Simulation summary

compound	space group	theory	result
CoPd4Al5	P4/mmm	r2SCAN	μ_0M_s 0.077 T; spin polarization at the Fermi level 3 %
Bi2NpO6	Pnnm	r2SCAN+U	μ_0M_s 0.076 T